First-principles data

α-cristobalite SiO₂(101) surface with 4.9 single silanol groups per nm², band of the bend of CH bonded to two C and Ru (the 5th highest in wavenumber of 6 such; 2 modes per cell) at the reacting site before the step O-Ru(C5H5)(CO)2* + H2O → O-Ru(OH)(CO)2* + CpH (earlier: RuCpEt(CO)2 binds at O-H and loses Et as C2H6), lateral cell size 1.6 nm²; r2SCAN+rVV10 (remark: not checked against measurements); per-cell infrared absorption intensity for light polarized normal to the surface 2.1 km/mol